Computed values

- Sc5Ag4In [#123]: PET-OMAD-S (machine-learned potential) formation energy -0.34 eV/atom
- Ba4Ca5Se3Te6 [#5]: hybrid DFT (HSE06) formation energy -1.98 eV/atom